[G0W0 from r²SCAN (with r²SCAN's spin-orbit coupling added)] MgCdSn2P4 (space group I-4): calculated least direct gap by G0W0 with spin-orbit coupling = 1.72 eV, calculated excess of the least direct gap over the band gap by G0W0 with spin-orbit coupling = 0.00 eV
[r²SCAN] NdThCo4 (space group R3m) (remark: 4f moments left out): largest atomic moment = 1.59 μB, size of the spin polarisation at Fermi level = 0.00 %, lead of parallel spins over the best other order = -7 meV per magnetic atom